| Compound | Case | Functional | Remark | E_seg relative to the most stable site in bulk Mo (negative if bound) [eV] |
|---|---|---|---|---|
| nitrogen interstitial impurity at the Σ75 asymmetric boundary in bcc molybdenum ((3 4̄ 0)/(2 1̄1 10), 52.2° misorientation) | position 3 in the MLIP stability order of 147 sites (most stable = 1), coverage of 0.67 solute atoms per nm² | DFT (PBEsol) | not checked against measurements | -1.98 |